Simulation summary

r2SCAN meta-GGA predicts that an O vacancy with added NH near the interface of amorphous HfO2 on amorphous InGa3Zn2O8 (0.7 Å into the amorphous InGa3Zn2O8 from interface 1) (remark: one site in one model; one charge is only metastable; the glass itself may hold the carrier; the passivant doesn't stay bonded at the defect; includes a wider rearrangement of the stack; the same calculation in HSE06 missed its lab check) has a transition level above valence band of amorphous InGa3Zn2O8 (+5/+4) of 2.04 eV.
r2SCAN meta-GGA gives Zn_Al near the a-Al2O3/a-InGa3Zn2O8 interface (interface 2, depth 0.2 Å into a-Al2O3, 4 oxygen neighbors) (remark: one site in one model; a metastable level in HSE06; the glass itself may hold the carrier; the same calculation in HSE06 missed its lab check) a transition level above valence band of amorphous InGa3Zn2O8 (0/-1) of 0.64 eV.